crystal  symmetry  functional  result
monoclinic CaY3Ir  P21/m  r2SCAN meta-GGA  mean Bader charge (Ca) 1.05 e; mean Bader charge (Y) 0.69 e; mean Bader charge (Ir) -3.12 e
orthorhombic Zr2Zn2Sn  Cmmm  r2SCAN meta-GGA  energy of formation -0.43 eV/atom
monoclinic Rb2NpF7  C2/c  r2SCAN+U  energy of formation -3.42 eV/atom
trigonal TlAcTeO6  P-31c  r2SCAN meta-GGA  energy above hull 0.0 meV/atom; cohesive energy 4.61 eV/atom; density 7.74 g/cm³; formation energy with spin-orbit coupling -1.825 eV/atom
SrPtGa2Si  Imm2  r2SCAN meta-GGA  energy of formation -0.66 eV/atom
orthorhombic Sr2Rh5B4  Fmmm  r2SCAN meta-GGA  width of hyperbolic range 0.00 eV; mean interband ε2 from 800 to 2500 nm 22
tetragonal Mo5P4  I4/m  r2SCAN meta-GGA  reflectance (450 nm) 48 %; reflectance (550 nm) 52 %; reflectance (633 nm) 52 %; reflectance (650 nm) 52 %
Rb3Ca(PO4)2  C2/m  HSE06 hybrid DFT  calculated least direct gap 0.70 eV